Calculated properties

We ran GFN1-xTB (tight binding) on a neutral W self-interstitial in WMo3S3Se5 (No. 156) (supercell of 36 atoms) (remark: doubtful: the cells may differ in a second way, such as a distortion that only some of them made, so their differences needn't come from the stated change) and found that its theoretical HOMO-LUMO gap is 0.087 eV.